DFT results

Ga2NiZn (space group P-3m1), under 2 GPa by PET-MAD-S 1.6 (machine-learned potential) → volume 16 Å³/atom
Al2N5Sc3 (space group I4/mmm), +3.38% [110]/[001] shear strain by DFT (PBEsol) (remark: doubtful: the gap is so narrow that the bands may be crossed or inverted) → theoretical band gap 0.1 eV